Computed values

When undoped Cs2O (R-3m) is measured, the band gap is 2.0 eV (approximate). According to PBEsol, N incorporated on the O sublattice in anti-CdCl2-type Cs2O (14.3% N) has a theoretical maximum gap around the Fermi energy of 0.362 eV and a theoretical energy gap between occupied and unoccupied states of 0.251 eV.